compound & case & functional & remark & nuclear quadrupole interaction constant C_Q(¹¹⁵In) [MHz] & quadrupolar asymmetry \\
\hline
InGaZnO4 (amorphous, quench rate = 270 K/ps) & In atom (with a share of the trapped electrons; neighbours O at 2.19, 2.21, 2.31 and 2.31 Å; nearest metal In at 2.83 Å; 3.45 Å from the defect) at interstitial H (charge -1; as a hydroxyl; nearest metals Ga at 2.5 Å, In at 2.7 Å, Zn at 3.0 Å, In at 3.4 Å and In at 3.5 Å) & HSE06 on r2SCAN geometries & such values missed their lab check, which had only other elements; a learned potential made the glass; it may ionize in a larger cell; metals trap two of the electrons, and in HSE06 such forms are almost never as stable as charge +1; the sign means little, as η is near 1 & -211 & 0.88 \\